Simulation summary

| Crystal | Symmetry | Functional | Volume [Å³/atom] |
|---|---|---|---|
| LiSCN | Amm2 | r²SCAN+rVV10 | 22.3 |
| monoclinic YScSe2I2 | P21/m, monoclinic | vdW-DF-cx | 32.2 |